r²SCAN gives a (010)-oriented surface of CaPdAl (Pbcm, no. 57) (outermost layer 2 Al, subsurface Ca) a work function φ of 4.09 eV.
r2SCAN with HSE06 band edges gives a silicon-site vacancy (V$_\text{Si}$) in La$_{4}$Si$_{2}$O$_{7}$Se$_{3}$ (I4$_{1}$/amd, no. 141) (optimal growth conditions for forming the defect) (remark: further charges may be stable) an E$_{f}$(q = -2, E$_{F}$ = E$_{VBM}$) of 6.58 eV and an E$_{f}$(q = -4, E$_{F}$ = E$_{VBM}$) of 9.04 eV.
HSE gives hydrogen in an interstitial position (H$_\text{i}$) in Ca$_{3}$Si$_{8}$P$_{14}$ (P2$_{1}$/c, no. 14) a (1+/1-) transition level above the valence band of 1.07 eV and a (1+/1-) transition level below the conduction band of 0.45 eV.
r2SCAN+rVV10 gives a (100)-oriented surface of Tl$_{2}$Au$_{2}$P$_{2}$Se$_{6}$ (C2/m, no. 12) (outermost layer Se, subsurface Tl, from the bulk band edges) a conduction band minimum below the vacuum level of 4.06 eV.
HSE predicts that P on Si's site next to a vacancy of C in 4H-SiC (P63mc) has a (0/1-) acceptor level above the valence band of 2.40 eV and a (0/1-) acceptor level below the conduction band of 0.74 eV.
RPA+ on HSE06's orbitals predicts that Sb$_\text{i}$ migration in zinc blende cadmium telluride (q = +3) (remark: this method missed its lab check) has an E$_{mig}$ for diffusion in three dimensions of 0.55 eV.
r²SCAN gives a (110)-oriented surface of wurtzite-derived zinc silicon nitride (outermost layer ZnN, subsurface Zn, from the bulk band edges) a valence band maximum below the vacuum level of 6.77 eV.
r2SCAN+rVV10 gives a (010)-oriented surface of MgCd$_{2}$Te$_{3}$ (Cc, no. 9) (outermost layer MgCdTe$_{2}$, subsurface Cd$_{2}$Te$_{2}$) a mean of the two principal surface stresses (tension positive) of 0.3 N/m.
r²SCAN predicts that the (101) surface of Nb3Si (I-4) (ending in Nb over Nb and Nb) has a work function φ of 3.88 eV.
r²SCAN gives the (100) surface of SrSiO3 (P-1) (ending in O over O and Sr, from the bulk band edges) a conduction band minimum below the vacuum level of 1.97 eV.
PBE0 predicts that Mg on Hf's site next to Ti on Hf's site in monoclinic HfO2 (P21/c) has a (0/2-) transition level above the valence band of 1.76 eV and a (2-/3-) triple acceptor level above the valence band of 4.74 eV.
r2SCAN+rVV10 with HSE06 band edges gives a substitutional lanthanum impurity at the mercury site in stannite-type Cu₂HgSnTe₄ (Δμ at the growth limit of lowest defect ΔHf) an E$_{f}$(q = +1, E$_{F}$ = E$_{VBM}$) of 1.51 eV, an E$_{f}$(q = 0, E$_{F}$ = E$_{VBM}$) of 1.89 eV and an E$_{f}$(q = -1, E$_{F}$ = E$_{VBM}$) of 2.93 eV.
r²SCAN predicts that a configurationally random alloy of GaN$_{0.979}$Sb$_{0.021}$ (P6$_{3}$mc, no. 186) has a volume per atom of 11.6 A^3/atom.
HSE predicts that the indium-oxygen pair (In$_\text{Ga}$–O$_\text{i}$) in β-gallium oxide has a complex binding energy (E$_{F}$ = E$_{v}$ + E$_{g}$/2, positive means attraction) of -0.10 eV, a complex binding energy (n-type limit, E$_{F}$ = E$_{c}$, positive means attraction) of 0.34 eV and a complex binding energy (neutral defects, positive means attraction) of -0.10 eV.
HSE gives a configurationally random alloy of Ta$_{0.75}$Nb$_{1.25}$O$_{5}$ (C2/c, no. 15) a calculated band gap with SOC of 4.24 eV, a calculated direct band gap of 4.45 eV and a calculated E$_{g}$ bowing factor of 0.51 eV.
r2SCAN+U gives a configurationally random alloy of Ta$_{2}$V$_{0.917}$Ni$_{0.083}$O$_{6}$ (P4$_{2}$/mnm, no. 136) an average magnitude of the local V spin moment (atomic spheres) of 2.14 μB and an average magnitude of the local Ni spin moment (atomic spheres) of 1.72 μB.